{"formula": "C16H13ClOS", "sg": "Cc", "xc": "HSE06", "theoretical VBM–CBM gap [eV]": 2.47}
{"formula": "BeAsH", "sg": "Pmc21", "xc": "HSE06", "theoretical VBM–CBM gap [eV]": 0.84}
{"formula": "C15H10N2OS", "sg": "P-1", "xc": "HSE06", "theoretical VBM–CBM gap [eV]": 2.92}
{"formula": "NbO2", "sg": "I41/amd", "experiment": "NbO2 (I41/a): band gap = 0.88 eV", "xc": "HSE06", "theoretical VBM–CBM gap [eV]": 0.00}
{"formula": "Sr2GaSn", "sg": "P21/m", "xc": "r2SCAN", "theoretical VBM–CBM gap [eV]": 0.00}
{"formula": "As3Ba3Ga", "sg": "Pnma", "xc": "HSE06", "theoretical VBM–CBM gap [eV]": 1.33}
{"formula": "GePdS2Se", "sg": "C2/m", "xc": "r2SCAN+rVV10", "theoretical VBM–CBM gap [eV]": 1.24}
{"formula": "Ag2As2O7", "sg": "Fd-3m", "xc": "HSE06", "theoretical VBM–CBM gap [eV]": 0.92}
{"formula": "AlGa4La2Zn3", "sg": "P-4m2", "xc": "r2SCAN", "theoretical VBM–CBM gap [eV]": 0.00}
{"formula": "CeNa3Se6U2", "sg": "C2/m", "xc": "HSE06", "theoretical VBM–CBM gap [eV]": 0.85}
{"formula": "MgHf2Co2", "sg": "P4/mbm", "xc": "r2SCAN", "theoretical VBM–CBM gap [eV]": 0.00}
{"formula": "CrGa2NiO6", "sg": "C2/c", "xc": "HSE06", "theoretical VBM–CBM gap [eV]": 1.34}
{"formula": "GdO6OsSr2", "sg": "C2/m", "xc": "HSE06", "theoretical VBM–CBM gap [eV]": 2.16}
{"formula": "Ca2MoO6Ti", "sg": "P21/c", "xc": "HSE06", "theoretical VBM–CBM gap [eV]": 1.15}
{"formula": "CaNb3O6", "sg": "Immm", "xc": "HSE06", "theoretical VBM–CBM gap [eV]": 0.47}
{"formula": "Cu2InS4Zn", "sg": "I-42m", "xc": "r2SCAN", "theoretical VBM–CBM gap [eV]": 0.00}
{"formula": "Ag5Al2F12", "sg": "C2/m", "xc": "HSE06", "theoretical VBM–CBM gap [eV]": 2.02}
{"formula": "CdRhF6", "sg": "R-3", "xc": "HSE06", "theoretical VBM–CBM gap [eV]": 2.21}
{"formula": "GaNi4P", "sg": "Pmc21", "xc": "HSE06", "theoretical VBM–CBM gap [eV]": 0.00}
{"formula": "Ra3SeTe2", "sg": "P-3m1", "xc": "HSE06", "theoretical VBM–CBM gap [eV]": 2.59}
{"formula": "BaH2O", "sg": "P4/nmm", "xc": "HSE06", "theoretical VBM–CBM gap [eV]": 3.94}
{"formula": "Ba2Se4Si", "sg": "P21/m", "xc": "HSE06", "theoretical VBM–CBM gap [eV]": 3.26}
{"formula": "Be4H7Cl", "sg": "Pmn21", "xc": "HSE06", "theoretical VBM–CBM gap [eV]": 7.13}
{"formula": "Cl4GdH2Sc", "sg": "P-6m2", "xc": "HSE06", "theoretical VBM–CBM gap [eV]": 4.21}